We ran r2SCAN+rVV10 on ZnCd2As2 (#142) and found that its net magnetization is 0.0 μ_B/atom.
We ran r2SCAN+U on TiW3O8 (Pm) and found that its net magnetization is 0.0 μ_B/atom.
When CuPdO3 (C2/m) is calculated with r2SCAN+U, the net magnetization is 0.0 μ_B/atom.
We ran r²SCAN on NiMn2Ti3Sb3 (#44) and found that its net magnetization is 0.3 μ_B/atom.